{"compound": "1/4 Ta4F20(s) → TaF5(g)", "system": "molecular crystal, SG C2/m, 1 f.u./primitive cell", "method": "rev-vdW-DF2", "remark": "this method missed its lab check on differences between like compounds; this functional's sublimation energies depend on the pseudopotentials", "vibrationless sublimation energy Δ_subE at 0 K [kJ mol⁻¹]": 94.8, "latent heat of sublimation at 298 K [kJ mol⁻¹]": 90.1}